When VMn2S3 in Immm is calculated with r2SCAN+rVV10, the calculated density is 4.29 g/cm3, the signed distance to the hull of all other phases (positive above) is 38 meV per atom and the cohesive energy (E_coh) is 4.66 eV per atom.